P42/nmc tetragonal Hf0.5Zr0.5O2 containing 6.25% lutetium and 6.25% tantalum on the metal sites, stress-free, Hf14Zr14Lu2Ta2O64 SQS supercell, one configuration by HSE06 on r2SCAN+rVV10 geometries (remark: not checked against measurements) → highest occupied state relative to that of the ferroelectric Pca2_1 phase (anion alignment) -0.12 eV, conduction band minimum relative to that of the polar Pca21 phase (aligned at the anions) 0.03 eV
Al,Ta co-doped antipolar orthorhombic Pbca HfO2 with 3.12% Al and 3.12% Ta on the cation sites, stress-free, Hf30AlTaO64 SQS supercell, one configuration by HSE06 on r2SCAN+rVV10 geometries (remark: not checked against measurements) → highest occupied state relative to that of the ferroelectric Pca2_1 phase (anion alignment) -0.07 eV, conduction band minimum relative to that of the polar Pca21 phase (aligned at the anions) -0.04 eV
tetragonal (P42/nmc) HfO2 with Y on 6.25% of the cation sites, compensating vacancies on 1.56% of the O sites and uncompensated vacancies on 3.12% of the O sites, stress-free, one quasi-random Hf30Y2O61 cell by HSE06 on r2SCAN+rVV10 geometries (remark: not checked against measurements; an electronic state is unsure) → highest occupied state relative to that of the ferroelectric Pca2_1 phase (anion alignment) 0.39 eV, conduction band minimum relative to that of the polar Pca21 phase (aligned at the anions) 0.87 eV
Sc,Ta co-doped antipolar orthorhombic Pbca HfO2 with 3.12% Sc and 3.12% Ta on the cation sites, stress-free, Hf30ScTaO64 SQS supercell, one configuration by HSE06 on r2SCAN+rVV10 geometries (remark: not checked against measurements) → highest occupied state relative to that of the ferroelectric Pca2_1 phase (anion alignment) -0.13 eV, conduction band minimum relative to that of the polar Pca21 phase (aligned at the anions) -0.07 eV